- OsSbS (space group P2<sub>1</sub>/c, No. 14), (010) facet: the study of adsorption in HSE06 (starting from r2SCAN+rVV10's structures) adsorption energy E<sub>ads</sub> of CO calculated with the HSE06 hybrid functional -2.33 eV
- AlTaBr<sub>8</sub> (space group Cmcm, No. 63), (101) facet: the study of adsorption in HSE06 (starting from r2SCAN+rVV10's structures) adsorption energy E<sub>ads</sub> of CO calculated with the HSE06 hybrid functional 0.01 eV
- Ca<sub>5</sub>Ni<sub>9</sub>As<sub>7</sub> (space group P-6, No. 174), (10-10) facet: the study of adsorption in HSE06 (starting from r2SCAN's structures) (remark: on one of two sides that nearly tie) adsorption energy E<sub>ads</sub> of CO calculated with the HSE06 hybrid functional -1.223 eV, HSE06 adsorption energy difference E<sub>ads</sub>(H) − E<sub>ads</sub>(CO) 0.66 eV
- ordered CdSiAs<sub>0.5</sub>P<sub>1.5</sub> (space group C2, No. 5), (30-1) facet, slab: large: the study of adsorption in HSE06 (starting from r2SCAN's structures) adsorption energy E<sub>ads</sub> of CO calculated with the HSE06 hybrid functional -0.32 eV
- Sb<sub>2</sub>Se<sub>2</sub>S (space group R-3m, No. 166), (0001) facet: the study of adsorption in HSE06 (starting from r2SCAN+rVV10's structures) adsorption energy E<sub>ads</sub> of CO calculated with the HSE06 hybrid functional 0.01 eV
- AgSn<sub>2</sub>Te<sub>3</sub> (space group Immm, No. 71), (010) facet: the study of adsorption in HSE06 (starting from r2SCAN+rVV10's structures) adsorption energy E<sub>ads</sub> of CO calculated with the HSE06 hybrid functional 0.04 eV
- Ba3In2O5F2 (space group I4/mmm), (001) surface: the study of adsorption in HSE06 (starting from r2SCAN+rVV10's structures) adsorption energy E<sub>ads</sub> of CO calculated with the HSE06 hybrid functional -0.06 eV
- NaErP<sub>2</sub>S<sub>6</sub> (space group P-1, No. 2), (011) facet: the study of adsorption in HSE06 (starting from r2SCAN+rVV10's structures) adsorption energy E<sub>ads</sub> of CO calculated with the HSE06 hybrid functional -0.37 eV
- CsVOF<sub>4</sub> (space group Pnma, No. 62), (001) facet: the study of adsorption in HSE06 (starting from r2SCAN's structures) adsorption energy E<sub>ads</sub> of CO calculated with the HSE06 hybrid functional -0.08 eV
- NaMo<sub>3</sub>Se<sub>3</sub> (space group P6<sub>3</sub>/m, No. 176), (10-10) facet: the study of adsorption in HSE06 (starting from r2SCAN+rVV10's structures) adsorption energy E<sub>ads</sub> of CO calculated with the HSE06 hybrid functional -0.32 eV
- InZr<sub>2</sub>Te<sub>4</sub> (space group P2/m, No. 10), (001) facet: the study of adsorption in HSE06 (starting from r2SCAN's structures) adsorption energy E<sub>ads</sub> of CO calculated with the HSE06 hybrid functional -0.006 eV
- ordered Mg<sub>0.2</sub>Hg<sub>0.8</sub>Te (space group I-4m2, No. 119), (1110) facet: the study of adsorption in HSE06 (starting from r2SCAN+rVV10's structures) adsorption energy E<sub>ads</sub> of CO calculated with the HSE06 hybrid functional -0.35 eV
- Tl<sub>2</sub>CdSnTe<sub>4</sub> (space group I-42m, No. 121), (110) facet: the study of adsorption in HSE06 (starting from r2SCAN+rVV10's structures) adsorption energy E<sub>ads</sub> of CO calculated with the HSE06 hybrid functional -0.02 eV
- AgGe<sub>3</sub>Te<sub>4</sub> (space group Pm, No. 6), (10-1) facet: the study of adsorption in HSE06 (starting from r2SCAN+rVV10's structures) (remark: on one of two sides that nearly tie) adsorption energy E<sub>ads</sub> of CO calculated with the HSE06 hybrid functional 0.02 eV
- MoIrSi (space group Pnma, No. 62), (210) facet: the study of adsorption in HSE06 (starting from r2SCAN's structures) adsorption energy E<sub>ads</sub> of CO calculated with the HSE06 hybrid functional -2.084 eV
- BiScSe<sub>3</sub> (space group P2<sub>1</sub>/m, No. 11), (10-1) facet: the study of adsorption in HSE06 (starting from r2SCAN+rVV10's structures) adsorption energy E<sub>ads</sub> of CO calculated with the HSE06 hybrid functional -0.52 eV
- ordered InTe<sub>0.5</sub>Se<sub>0.5</sub> (space group P-3m1, No. 164), (0001) facet, slab: large: the study of adsorption in HSE06 (starting from r2SCAN+rVV10's structures) adsorption energy E<sub>ads</sub> of CO calculated with the HSE06 hybrid functional 0.01 eV
- AgSb<sub>2</sub>Te<sub>3</sub>Cl (space group P2<sub>1</sub>/m, No. 11), (210) facet: the study of adsorption in HSE06 (starting from r2SCAN+rVV10's structures) adsorption energy E<sub>ads</sub> of CO calculated with the HSE06 hybrid functional -0.19 eV
- Ag<sub>2</sub>ZnSiO<sub>4</sub> (space group Pc, No. 7), (010) facet: the study of adsorption in HSE06 (starting from r2SCAN's structures) adsorption energy E<sub>ads</sub> of CO calculated with the HSE06 hybrid functional -0.50 eV
- AgZn<sub>2</sub>InTe<sub>4</sub> (space group I-42m, No. 121), (102) facet: the study of adsorption in HSE06 (starting from r2SCAN+rVV10's structures) adsorption energy E<sub>ads</sub> of CO calculated with the HSE06 hybrid functional -0.18 eV
- chalcopyrite AgAlS2 (space group I-42d), (110) surface: the study of adsorption in HSE06 (starting from r2SCAN's structures) adsorption energy E<sub>ads</sub> of CO calculated with the HSE06 hybrid functional -0.46 eV
- ordered Mg<sub>0.25</sub>Cd<sub>0.75</sub>Te (space group P-43m, No. 215), (100) facet: the study of adsorption in HSE06 (starting from r2SCAN+rVV10's structures) adsorption energy E<sub>ads</sub> of CO calculated with the HSE06 hybrid functional -0.04 eV
- GeTe<sub>2</sub> (space group I-42d, No. 122), (100) facet: the study of adsorption in HSE06 (starting from r2SCAN+rVV10's structures) adsorption energy E<sub>ads</sub> of CO calculated with the HSE06 hybrid functional -0.04 eV
- Hg2SnSiP4 (space group I-42m), (102) surface: the study of adsorption in HSE06 (starting from r2SCAN's structures) adsorption energy E<sub>ads</sub> of CO calculated with the HSE06 hybrid functional -0.67 eV